Simulation summary

With DFT-r2SCAN, we obtain for the nearest metal to an H on metal at an O vacancy holding one H (charge +1) in melt-quenched amorphous InGaZnO₄ (quench rate 3 K/ps) (remark: such values missed their lab check, which had only other elements; a learned potential made the glass; some sites include a lasting rearrangement of the glass) an unsigned ¹¹⁵In QCC (C_Q), avg. of 5 In sites of 225 MHz, a smallest ¹¹⁵In NMR quadrupolar coupling magnitude C_Q among 5 sites where the atom in question is indium of 166 MHz, a max abs(C_Q) for ¹¹⁵In over 5 sites where that atom is In of 346 MHz and a standard deviation (1σ) of the magnitude of the ¹¹⁵In quadrupolar coupling constant C_Q over 5 In sites of 72 MHz.

Calculations on the gas-phase reaction Ru(EtCp)(dmpd) + H2O → Ru(dmpd)(OH) + EtCpH (dmpd: 2,4-dimethylpentadienyl) with ωB97M-V//PBE0-D3(BJ) (remark: not checked against measurements; the saddle lies below the separated products; the barrier from the reactants' complex may be much higher) yield an enthalpy of activation at 298 K (one step, relative to separated reactants) of 182.0 kJ mol⁻¹, an activation Gibbs energy ΔG‡ at 298 K and 1 bar for a single step, with separated reactants as the zero of energy of 228 kJ mol⁻¹, an activation Gibbs energy ΔG‡ at 500 K and 1 bar for a single step, with separated reactants as the zero of energy of 260 kJ mol⁻¹ and an activation Gibbs energy ΔG‡ at 700 K and 1 bar for a single step, with separated reactants as the zero of energy of 291 kJ mol⁻¹.

With rev-vdW-DF2, we obtain for Ru(CO)2 adsorbed on Ru(0001) precovered with 9.8 O per nm² (1.02 nm² cell) a net atoms-in-molecules (AIM) charge of the adsorbate of 0.55 e, an adsorption-induced work function change of -0.42 eV and a highest adsorbate normal-mode frequency (harmonic approximation) of 2027 cm⁻¹.

Calculations on gaseous Ru(allyl)Cl(CO)2 (name: (allyl)dicarbonylchlororuthenium) with binary-encounter-Bethe (BEB) theory on Hartree-Fock orbitals with an ωB97M-V threshold (remark: not checked against measurements; Hartree-Fock's electronic state may differ from DFT's) yield a maximum total electron ionization cross section σ_max of 19.9 Å² and an incident electron energy at maximum ionization cross section of 82 eV.

With PBE0-D3(BJ), we obtain for the gas-phase reaction AuCl(C2Me2) → AuCl + butyne (C2Me2: 2-butyne, butyne: 2-butyne) (remark: this method missed its lab check) a ΔH_diss(298 K) of the bond of 204.9 kJ mol⁻¹ and an entropy change of the reaction at 298 K and 1 bar of 147 J/(mol K).

Calculations on Mo substituting for Si at the asymmetric 60° grain boundary (-9 3 4)/(-5 -1 20) in C11b MoSi2 (3.32 antisite defects per nm², lowest-energy structure found) with RPBE (remark: not checked against measurements) yield a mean segregation energy E_seg per antisite atom referenced to a substitutional site in bulk MoSi₂ (negative = favorable) of -3.34 eV.

Calculations on a Zn atom (bonded to 4 O; 3.77 Å from the defect) at an O vacancy holding two H (charge +2; as one H on metal and a hydroxyl; the missing O was bonded to 2 In and 2 Zn; nearest metals In at 2.0 Å, Zn at 2.5 Å, In at 2.8 Å, Zn at 3.1 Å and Zn at 3.5 Å) in amorphous phase of In-Ga-Zn-O with 1:1:2 cation stoichiometry with DFT-r2SCAN (remark: such values missed their lab check; a learned potential made the glass) yield a ⁶⁷Zn NMR quadrupolar coupling parameter C_Q of -18.6 MHz and a quadrupolar asymmetry parameter η_Q of 0.89.

Calculations on a C atom (in C4H12N2Ti; bonded to 3 H and N; one of 4 alike) of the adsorbed product of the step O-H* + O-Ti(NMe2)3* → (O)2Ti(NMe2)2* + HNMe2 (earlier: Ti(NMe2)4 binds at O-H and loses NMe2 as HNMe2) on hydroxyl-covered anatase TiO₂(001) with a terminal OH density of 4.7 × 10¹⁴ cm⁻² (adsorbed at a surface density of 0.78 × 10¹⁴ per cm²) with r²SCAN+rVV10 (remark: the real surface's full reconstruction is left out; the product may have lower forms) yield a d_min(C–H) of 1.09 angstrom, a max. C-H bond distance of 1.10 angstrom, a d(C–N) of 1.45 angstrom and a z − z(top heavy atom of the adsorbate-free surface) of 2.7 angstrom.

Calculations on polar o-Hf₀.₅Zr₀.₅O₂ co-doped on the cation sublattice with Sc (3.12%) and Ta (3.12%) (stress-free, one Hf₁₅Zr₁₅ScTaO₆₄ SQS, most favourable unconstrained ferroelectric reversal path identified in a cell of 32 f.u.) with HSE06 on r²SCAN+rVV10 geometries yield a calculated E_g (at the transition state) of 5.4 eV.

Calculations on the reaction O-H* + Hf(OtBu)4 → O-Hf(OtBu)3* + tBuOH (Hf(OtBu)4 = tetrakis(tert-butoxo)hafnium) on hydroxylated m-ZrO₂(1̄11) with 4.5 bridging OH/nm² (slab cell with a surface area of 1.33 nm²) with r²SCAN+rVV10 (remark: this method missed its lab check on barriers) yield a TS energy relative to separated reactants of -2.14 eV.

With RPBE//rev-vdW-DF2, we obtain for the Ir(CH₂CHCH₂)₂(CH₂CHCH)* → Ir(CH₂CHCH₂)₂* + CH₂CHCH* step on the Si-terminated IrSi(011) surface, indexed with b < a < c (remark: this method puts whole depositions too far uphill) a ΔE_r (each adsorbed species calculated separately) of -0.68 eV.

Calculations on HNMe2 adsorbed on Ge(100)-(2×1), with one Cl on each dimer atom (molecular adsorption, coverage 0.78 nm⁻²) with HSE06-D3//r²SCAN+rVV10 (remark: not checked against measurements) yield an adsorption energy (negative if bound) of -0.51 eV.

With DFT-r2SCAN, we obtain for rocksalt SnAs [No. 225] (geometry optimized at the r²SCAN level) a ρλ at constant λ of 9.63 ×10⁻¹⁶ Ω m².

Calculations on CH₃NCH₂* → CH₂NCH₂* + H* on Al/Co-terminated CoAl(110) with optB88-vdW//rev-vdW-DF2 (remark: not checked against measurements) yield a ΔE_r (each adsorbed species calculated separately) of -0.06 eV.

Calculations on a Ni-on-Si substitution in 4H-SiC (Si_h site, net magnetic moment 2 μB when the charge is 0 and 3 μB when it is -1) with DFT-r2SCAN (remark: such barriers missed their lab check, and real ones can be far lower) yield an electron capture barrier E_b (classical, CCD, initial charge state q = 0) of 1.90 eV and a Marcus barrier for hole capture in charge state -1 of 0.26 eV.

Calculations on the reaction step Ta(NH₃)Br₂(ad) → Ta(HBr)(NH₂)Br(ad) over ε-TaN(101̄1) with nitrogen termination with rev-vdW-DF2 (remark: this method puts whole depositions too far uphill) yield a ΔE_r (each adsorbed species calculated separately) of 1.30 eV.

With ωB97M-V//ωB97X-D3(BJ), we obtain for gaseous RhCl(PF3)2 (name: chlorobis(trifluorophosphine)rhodium) an excess-electron orbital RMS radius (optimised anion) of 1.9 angstrom.

Calculations on an additional Mo atom in F-doped silica glass (SiOF) with 7% F (total charge +1, sample mean over the set of cells) with DD-PBE0 on r²SCAN geometries (remark: not checked against measurements; the glass is a bond-switching model) yield a migration barrier over 10 Å from the lowest-energy site of 0.59 eV.

With scalar-relativistic PBE0, we obtain for a free pair of neutral rubidium and yttrium atoms (lowest state found, impact parameter b = 0, vs. E_cm) (remark: not checked against measurements) a r_min at 1 eV of 2.535 angstrom, a r_min at 3 eV of 2.211 angstrom, a r_min at 10 eV of 1.856 angstrom, a r_min at 30 eV of 1.531 angstrom, a r_min at 100 eV of 1.191 angstrom and a r_min at 300 eV of 0.901 angstrom.

Calculations on gaseous IrS2 (name: iridium disulfide) with ωB97X-D3(BJ) yield a net Hirshfeld charge on the Ir atom of 0.12 e, a Hirshfeld (stockholder) charge of each S atom of -0.06 e, a Hirshfeld spin density on Ir of 0.60, a least positive Hirshfeld spin population of any sulfur atom of -0.24 and a max. Hirshfeld spin on any one S atom of 0.64.

With r²SCAN+rVV10, we obtain for the etch step (*O)3SiF + CF2(g) → (*O)2SiF-CF2-*O (CF2 inserting into the Si-O back bond) on (101)-oriented α-cristobalite SiO₂ with 4.9 single surface silanol groups per square nanometer (1.63 nm² slab model) a Δμ_⊥ per cell (initial surface → adsorbed products, outward positive) of -0.18 e Å.

With DFT-HSE06, we obtain for an Au-on-Ga substitution in wurtzite GaN (global-minimum configuration found for each charge state) (remark: a doubtful electronic state; not checked against measurements) an ε(0/-1) − E_VBM at ΔV/V = -1.5% (hydrostatic) of 1.588 eV, an ε(0/-1) − E_VBM at ΔV/V = +1.5% (hydrostatic) of 1.555 eV, a defect level E(0/-1) − E_v, (001) biaxial strain of +2% of 1.425 eV, a (0/-1) charge transition level above the VBM at -1% strain under uniaxial stress along [100], most favorable defect orientation of 1.563 eV and a (0/-1) charge transition level above the VBM at +1% strain under uniaxial stress along [100], most favorable defect orientation of 1.568 eV.

Calculations on Liᵢ diffusion in wurtzite AlN [No. 186] (path: the lowest for long-range travel along one line, charge +1) with DFT-r2SCAN (remark: not checked against measurements) yield a migration barrier at a hydrostatic volumetric strain of -1.5% of 1.465 eV, a migration barrier at a hydrostatic volumetric strain of +1.5% of 1.398 eV, a migration barrier E_m (ε_biaxial = -2%, (001) plane) of 1.641 eV, a migration barrier E_m (ε_biaxial = +2%, (001) plane) of 1.240 eV, a hopping barrier at ε = -1% under uniaxial stress σ ∥ [100] of 1.469 eV and a hopping barrier at ε = +1% under uniaxial stress σ ∥ [100] of 1.396 eV.

Calculations on the reaction Rh(acac)(cod)(g) + 11 (CH3)2NNH2(g) → Rh(s) + 11 CH3NCH2(g) + 11 HCN(g) + 2 CO(g) + 41/2 H2(g) (acac: acetylacetonate, cod: 1,5-cyclooctadiene) with r²SCAN+rVV10//rev-vdW-DF2 (remark: this method missed its lab check, putting depositions too far uphill) yield an electronic energy change of the reaction, ΔE of 27.56 eV, a Gibbs reaction energy at 200 °C, all gases at 1 bar each of -1.13 eV, a Gibbs reaction energy at 300 °C, all gases at 1 bar each of -5.86 eV and a Gibbs reaction energy at 400 °C, all gases at 1 bar each of -10.66 eV.